First-principles data

* InGaZnO4 (amorphous, quench rate = 270 K/ps), O atom (bonded to 1 In, 1 Ga and 2 Zn; 3.69 Å from the defect) at interstitial H (charge +1; as a hydroxyl; nearest metals Ga at 2.3 Å, Zn at 2.5 Å, Zn at 2.7 Å, In at 2.8 Å and In at 3.5 Å): DFT (r2SCAN) (remark: not checked against measurements; a learned potential made the glass; includes a lasting rearrangement of the glass; without the cell's charged background, about 0.2 eV higher per unit of positive charge; with the core hole its sign may differ) initial-state O 1s binding-energy shift (relative to its element's mean in the defect-free film) -0.20 eV, initial-state O 1s binding-energy shift (relative to the same atom without the defect) 0.19 eV